DFT results

Crystal  Space group  Case  Method  Remark  Result
triclinic Ca3N2 (calcium nitride)  P-1  -  r2SCAN meta-GGA  -  shear modulus 38 GPa; Young's modulus 96 GPa
rhombohedral Ba5 Mg1 Mo2 O15 Sc2  R-3m  -  HSE06 hybrid DFT  -  theoretical band gap 3.30 eV
antifluorite Li2S  Fm-3m  -  HSE06 hybrid DFT  -  theoretical least direct gap 5.40 eV
monoclinic Fe11 Ge12 Mn9  C2/m  -  r2SCAN meta-GGA  -  bulk modulus 102 GPa
triclinic Mg22 Sn1 Te24(101) surface  P1  -  r²SCAN+rVV10  may be polar  surface energy 0.57 J/m²
tetragonal Al1 B2 Mo2(001) surface  I-4m2  -  r2SCAN meta-GGA  -  work function 3.35 eV
gahnite (zinc aluminate)  -  F in an interstitial position (F_i)  the study of a defect (r²SCAN, against HSE06's band edges)  -  defect's formation energy in mid-gap, under the growth that favours it 4.17 eV; mid-gap cost of interstitial F from its element 1.29 eV
Ca8Sb4H2IBr  I422  (101) surface  r2SCAN meta-GGA  perhaps lowered by a distortion  surface energy 0.31 J/m²
orthorhombic Al1 Ca2 Ga1 O5  Ima2  -  HSE06 hybrid DFT  -  theoretical band gap 4.56 eV
Co3Ni12Bi  P4/mmm  -  r2SCAN meta-GGA  -  mean surface energy of the equilibrium shape 1.72 J/m²; share of the equilibrium shape on its main form of face 43 %; flatness of the equilibrium shape 1; elongation of the equilibrium shape 1.14; sphericity of the equilibrium shape 0.94; formation energy of a 5 nm particle 0.253 eV per atom
rhombohedral NaBiO3 (sodium bismuthate)  R-3c  no spin  r²SCAN+rVV10  -  energy of formation -1.31 eV per atom
orthorhombic Hf2 Re5 W1 Y1(201) surface  Cmcm  -  r2SCAN meta-GGA  -  surface energy 2.93 J/m²
triclinic Ge1 K1 O5 Ta1  P-1  -  HSE06 hybrid DFT  -  theoretical least direct gap 5.17 eV
Ni3Zn18Si19P40  P1  -  r2SCAN meta-GGA  -  energy of formation -0.36 eV per atom
GaVO4  P-1  -  r²SCAN+U  -  density 4.08 g/cm³; energy above competing phases -20 meV/atom
NaGdZn6Ni8(CN)32  I-4  -  r2SCAN meta-GGA  -  density 2.09 g/cm³; energy above competing phases 275 meV/atom; cohesive energy 5.46 eV/atom
trigonal Ga1 Mo3 Te3  P-3  -  HSE06 hybrid DFT  -  theoretical band gap 0.23 eV
tetragonal As2 Mg1 Ni4  P4_2/mnm  -  r2SCAN meta-GGA  -  volume 13.3 Å³ per atom
Ba3Pd2  Pnnm  -  r2SCAN meta-GGA  -  net moment 0.00 μB per atom
orthorhombic Cl3 Ge1 H4 N1  Pna2_1  -  r²SCAN+rVV10  -  net moment 0.00 μB per atom
Hf2TaNbC4  P2/m  -  r2SCAN meta-GGA  -  shear modulus 214 GPa; Young's modulus 514 GPa
trigonal ordered MgBe2Ga0.5Al1.5N4  P-3m1  -  HSE06 with spin-orbit coupling where it matters, over all directions  -  mean electron mass 0.35 electron masses
rhombohedral Li6 N14 Ta7  R-3  -  r2SCAN meta-GGA  -  energy of formation -1.14 eV per atom
cubic C7 Nb2 Sc6  Fm-3m  -  r²SCANh  the magnetic order is undecided  largest atomic moment 0.03 μB; magnetisation 0.05 T